DFT results

freestanding (-111)-oriented monoclinic ZrO2 (P21/c) thin film with a thickness of 6 cation layers, 2 Al_Zr and 1 V_O in a bare 2×1 cell of 89 Å², dopants in the first subsurface cation layer
functional: one-shot HSE06 on r2SCAN+rVV10 orbitals and geometries
remark: the same calculation in r2SCAN+rVV10 missed its lab check
Al segregation energy with respect to the middle of the slab (negative values favor segregation): -0.195 eV per Al

freestanding (001)-oriented monoclinic HfO2 (P21/c) thin film with a thickness of 6 cation layers, 2 Al_Hf and 1 V_O in a bare 2×1 cell of 53 Å², dopants in the first subsurface cation layer
functional: r2SCAN+rVV10
remark: this method missed its lab check
Al segregation energy with respect to the middle of the slab (negative values favor segregation): -0.587 eV per Al